ordered MgSe0.75S0.25 (No. 221) by G0W0@r²SCAN (with r²SCAN's spin-orbit coupling added) => calculated direct bandgap Eg,dir (G0W0 with SOC) 3.64 eV, calculated energy difference between the lowest direct and fundamental quasiparticle gaps (G₀W₀ including spin–orbit coupling) 0.00 eV
pyrite-type CdS2 by G0W0@r²SCAN (with r²SCAN's spin-orbit coupling added) => calculated direct bandgap Eg,dir (G0W0 with SOC) 2.66 eV, calculated energy difference between the lowest direct and fundamental quasiparticle gaps (G₀W₀ including spin–orbit coupling) 0.23 eV
Cs2Ag2SiTe4 (Ibam) by G0W0@r²SCAN (with r²SCAN's spin-orbit coupling added) => calculated direct bandgap Eg,dir (G0W0 with SOC) 2.41 eV, calculated energy difference between the lowest direct and fundamental quasiparticle gaps (G₀W₀ including spin–orbit coupling) 0.07 eV
BaZn2As2 (No. 164) by G0W0@r²SCAN (with r²SCAN's spin-orbit coupling added) => calculated direct bandgap Eg,dir (G0W0 with SOC) 1.02 eV, calculated energy difference between the lowest direct and fundamental quasiparticle gaps (G₀W₀ including spin–orbit coupling) 0.09 eV